{"formula": "Zr4Sn2CN", "sg": "P-3m1", "case": "neutral Sn-on-Zr antisite (next to 3 C), 32-atom cell", "xc": "r²SCAN", "density of states within about 0.4 eV of the Fermi level [states/eV per atom]": 0.405}